Computed values

According to PET-OMAD-S (machine-learned potential), C3GeSi3Sn (space group Pmm2, orthorhombic) has an enthalpy of formation of 0.15 eV per atom.